DFT results

Within r2SCAN+rVV10, the reaction HfI4 → HfI3* + I* on amorphous HfO2 surface bearing 6.7 OH groups per nm² (supercell area of 1.19 nm²) (remark: this method missed its lab check on barriers; one patch of a glass that a learned potential made) is found to have an activation barrier (from the adsorbed state) of 0.67 eV and a transition-state energy (relative to the separated reactants) of -2.25 eV.
The etch step (*Si)2(*SiH)GeH + H(g) → (*Si)(*SiH)GeH2 + *Si• (H• breaking the Ge-Si back bond, from the Ge side) on Si0.5Ge0.5(100)-(2×1) with its dimer atoms each bearing one H (Ge site with initial d(Ge–H) = 1.54 Å and d(Ge–Si) = 2.40, 2.41, 2.44 Å, 1.22 nm² supercell) was studied in r2SCAN+rVV10 (remark: this method missed its lab check on barriers; no saddle was found; one random arrangement of the alloy; semilocal DFT tends to lower or remove radicals' barriers), where its activation barrier (from the start of the path) equals 0.00 eV.